1. Ni3GaAl2 in P4/mmm: r2SCAN magnitude of the Al quadrupole coupling constant 0.725 MHz, frequency of the uppermost Al NQR line 0.217 MHz
2. GaEu2I in P2_1/m: r2SCAN+rVV10 magnitude of the I quadrupole coupling constant 61.1 MHz, frequency of the uppermost I NQR line 18.1 MHz
3. TaCsCl2F4 in P4_2/mcm: r2SCAN magnitude of the Ta quadrupole coupling constant 2893 MHz, frequency of the uppermost Ta NQR line 620 MHz, electric field gradient (EFG) V_zz at chlorine nuclei 9.12 ×10²¹ V/m², η_Q(Cl) 0.21, magnitude of the Cl quadrupole coupling constant 18.0 MHz, frequency of the uppermost Cl NQR line 9.07 MHz
4. BiPt9Zr2 in P4/mmm: r2SCAN magnitude of the Bi quadrupole coupling constant 190 MHz, frequency of the uppermost Bi NQR line 31.6 MHz
5. Ni6CuAl in P4/mmm: r2SCAN magnitude of the Al quadrupole coupling constant 0.784 MHz, frequency of the uppermost Al NQR line 0.235 MHz
6. MnCsI3 in P6_3/mmc: r2SCAN+U+rVV10 magnitude of the Mn quadrupole coupling constant 0.551 MHz, frequency of the uppermost Mn NQR line 0.165 MHz, electric field gradient (EFG) V_zz at iodine nuclei -18.2 ×10²¹ V/m², η_Q(I) 0.64, magnitude of the I quadrupole coupling constant 303 MHz, frequency of the uppermost I NQR line 85.0 MHz
7. Ru2LaSb2 in I4/mmm: r2SCAN magnitude of the Ru quadrupole coupling constant 23.7 MHz, frequency of the uppermost Ru NQR line 7.11 MHz, electric field gradient (EFG) V_zz at antimony nuclei 16.2 ×10²¹ V/m², η_Q(Sb) 0.00, magnitude of the Sb quadrupole coupling constant 213 MHz, frequency of the uppermost Sb NQR line 63.9 MHz
8. Cu2BaF8 in C2: r2SCAN magnitude of the Cu quadrupole coupling constant 137 MHz, frequency of the uppermost Cu NQR line 68.5 MHz
9. Au4CuMn in C2/m: r2SCAN magnitude of the Cu quadrupole coupling constant 6.14 MHz, frequency of the uppermost Cu NQR line 3.16 MHz
10. CuNi3Ca2P4 in P-4m2: r2SCAN magnitude of the Cu quadrupole coupling constant 1.00 MHz, frequency of the uppermost Cu NQR line 0.500 MHz
11. Al5Ni2MnTi2 in P4/mbm: r2SCAN magnitude of the Mn quadrupole coupling constant 10.1 MHz, frequency of the uppermost Mn NQR line 3.02 MHz, electric field gradient (EFG) V_zz at nickel nuclei 2.85 ×10²¹ V/m², η_Q(Ni) 0.91, magnitude of the Ni quadrupole coupling constant 11.2 MHz, frequency of the uppermost Ni NQR line 6.31 MHz
12. NiHfP in P6_3/mmc: r2SCAN magnitude of the Ni quadrupole coupling constant 2.53 MHz, frequency of the uppermost Ni NQR line 1.26 MHz, electric field gradient (EFG) V_zz at phosphorus nuclei 1.68 ×10²¹ V/m², η_Q(P) 0.00
13. HgRb2Cl2F2 in I4/mmm: r2SCAN+rVV10 magnitude of the Cl quadrupole coupling constant 24.3 MHz, frequency of the uppermost Cl NQR line 12.2 MHz, electric field gradient (EFG) V_zz at fluorine nuclei 8.57 ×10²¹ V/m², η_Q(F) 0.18
14. BeZnF4 in I-4: r2SCAN magnitude of the Be quadrupole coupling constant 0.0099 MHz, frequency of the uppermost Be NQR line 0.0049 MHz, electric field gradient (EFG) V_zz at fluorine nuclei 9.82 ×10²¹ V/m², η_Q(F) 0.35
15. CaSc2HfS6 in R3: r2SCAN magnitude of the Hf quadrupole coupling constant 38.7 MHz, frequency of the uppermost Hf NQR line 8.28 MHz
16. GaGeS in R-3m: r2SCAN+rVV10 magnitude of the Ge quadrupole coupling constant 7.85 MHz, frequency of the uppermost Ge NQR line 1.31 MHz, electric field gradient (EFG) V_zz at sulfur nuclei -9.56 ×10²¹ V/m², η_Q(S) 0.00, magnitude of the S quadrupole coupling constant 16.0 MHz, frequency of the uppermost S NQR line 8.02 MHz
17. Al2Ga2CaBa in P-3m1: r2SCAN magnitude of the Ca quadrupole coupling constant 0.134 MHz, frequency of the uppermost Ca NQR line 0.029 MHz, electric field gradient (EFG) V_zz at gallium nuclei 6.07 ×10²¹ V/m², η_Q(Ga) 0.00, magnitude of the Ga quadrupole coupling constant 25.1 MHz, frequency of the uppermost Ga NQR line 12.6 MHz
18. BaCaRh2N2 in P-4m2: r2SCAN magnitude of the Ca quadrupole coupling constant 0.305 MHz, frequency of the uppermost Ca NQR line 0.065 MHz, electric field gradient (EFG) V_zz at rhodium nuclei -13.8 ×10²¹ V/m², η_Q(Rh) 0.03, electric field gradient (EFG) V_zz at nitrogen nuclei -4.78 ×10²¹ V/m², η_Q(N) 0.07
19. ZrCu2Te2S in C2/m: r2SCAN magnitude of the S quadrupole coupling constant 8.05 MHz, frequency of the uppermost S NQR line 4.24 MHz
20. GaInSr in C2/m: r2SCAN magnitude of the In quadrupole coupling constant 62.8 MHz, frequency of the uppermost In NQR line 10.2 MHz, electric field gradient (EFG) V_zz at gallium nuclei -0.76 ×10²¹ V/m², η_Q(Ga) 0.00, magnitude of the Ga quadrupole coupling constant 3.14 MHz, frequency of the uppermost Ga NQR line 1.57 MHz
21. MnCu6Zn2 in C2/m: r2SCAN magnitude of the Zn quadrupole coupling constant 1.21 MHz, frequency of the uppermost Zn NQR line 0.320 MHz
22. ScGdH2Br4 in P-6m2: r2SCAN+rVV10 magnitude of the Sc quadrupole coupling constant 8.71 MHz, frequency of the uppermost Sc NQR line 1.87 MHz
23. GaCu2BaSe4 in I-42m: r2SCAN magnitude of the Cu quadrupole coupling constant 6.42 MHz, frequency of the uppermost Cu NQR line 3.21 MHz, electric field gradient (EFG) V_zz at gallium nuclei -1.07 ×10²¹ V/m², η_Q(Ga) 0.00, magnitude of the Ga quadrupole coupling constant 4.42 MHz, frequency of the uppermost Ga NQR line 2.21 MHz
24. KLiSiAs2 in C2/m: r2SCAN magnitude of the Li quadrupole coupling constant 0.083 MHz, frequency of the uppermost Li NQR line 0.042 MHz, electric field gradient (EFG) V_zz at silicon nuclei -0.42 ×10²¹ V/m², η_Q(Si) 0.21
25. C11H8IN3O in P-1: r2SCAN+rVV10 magnitude of the I quadrupole coupling constant 1788 MHz, frequency of the uppermost I NQR line 536 MHz
26. MoTiTe3F in P3m1: r2SCAN+rVV10 magnitude of the Mo quadrupole coupling constant 3.12 MHz, frequency of the uppermost Mo NQR line 0.937 MHz, electric field gradient (EFG) V_zz at fluorine nuclei -5.91 ×10²¹ V/m², η_Q(F) 0.00
27. AlGa2InS6 in C2/c: r2SCAN magnitude of the Ga quadrupole coupling constant 10.4 MHz, frequency of the uppermost Ga NQR line 5.96 MHz, electric field gradient (EFG) V_zz at aluminum nuclei -0.63 ×10²¹ V/m², η_Q(Al) 0.82, magnitude of the Al quadrupole coupling constant 2.22 MHz, frequency of the uppermost Al NQR line 0.605 MHz
28. V2NbBaO8 in P-3m1: r2SCAN+U magnitude of the Nb quadrupole coupling constant 9.48 MHz, frequency of the uppermost Nb NQR line 1.58 MHz, electric field gradient (EFG) V_zz at vanadium nuclei -0.26 ×10²¹ V/m², η_Q(V) 0.00, magnitude of the V quadrupole coupling constant 0.322 MHz, frequency of the uppermost V NQR line 0.069 MHz
29. ZnMgGe in Pnma: r2SCAN magnitude of the Zn quadrupole coupling constant 3.91 MHz, frequency of the uppermost Zn NQR line 1.14 MHz, electric field gradient (EFG) V_zz at germanium nuclei 4.64 ×10²¹ V/m², η_Q(Ge) 0.89, magnitude of the Ge quadrupole coupling constant 22.0 MHz, frequency of the uppermost Ge NQR line 3.42 MHz
30. CuRbSbCl6 in P1: r2SCAN+U+rVV10 magnitude of the Cu quadrupole coupling constant 70.1 MHz, frequency of the uppermost Cu NQR line 35.1 MHz, electric field gradient (EFG) V_zz at antimony nuclei -14.7 ×10²¹ V/m², η_Q(Sb) 0.59, magnitude of the Sb quadrupole coupling constant 193 MHz, frequency of the uppermost Sb NQR line 54.8 MHz
31. Ni2PtSb in P4/mmm: r2SCAN magnitude of the Sb quadrupole coupling constant 34.0 MHz, frequency of the uppermost Sb NQR line 10.1 MHz
32. CuScSi2 in Cmcm: r2SCAN magnitude of the Cu quadrupole coupling constant 3.13 MHz, frequency of the uppermost Cu NQR line 1.69 MHz